{"compound": "CuGaAl4Se8", "space_group": "P-42m", "method": "r²SCAN", "d_NN(Al–Se) [Å]": 2.37, "d_NN(Cu–Se) [Å]": 2.42, "d_NN(Ga–Se) [Å]": 2.43}